DFT results

At the DD-RSH-CAM level, Er on In's site in InAlP2 [P-4m2] shows a shortest Er–P separation, defect charge 0 of 2.64 Å and an off-centre displacement of the Er atom at charge 0 of 0.02 Å.